Crystal, Space group, System, Theory, Solution energy of C on the N site [eV], Solution energy of C on the N site at saturation [eV], Volume change per C atom substituting for N [Å3]
Zr7N8, P-1, dilute C solute, r²SCAN, 0.83, 0.83, 2.2
N6 Ta1 Ti5, C2/m, dilute C dopant, r²SCAN, -0.91, 0.07, 1.3
ZnHf4N3, P63/mmc, dilute C solute, r²SCAN, -2.18, -0.12, 1.8
N2 Ta1 Y1, Pnma, dilute C dopant, r²SCAN, -0.55, 0.43, 0.9
TaN, P-62m, dilute C solute, r²SCAN, -0.93, 0.06, 1.0